V_O near the SiO2/polar-face 4H-SiC interface (model 3), 3.8 Å into the amorphous SiO2 from interface 1, the Si face, (0001), of 4H-SiC against SiO2, at a site bonded to 2 Si by DFT-r2SCAN (remark: one site in one model; a metastable level in HSE06; includes a wider rearrangement of the stack; the carrier is trapped on other atoms nearby; its rebonding leaves an atom further out short of a bond; the same calculation in HSE06 missed its lab check) -> +1/0 trap level above the valence band edge of 4H-SiC 0.24 eV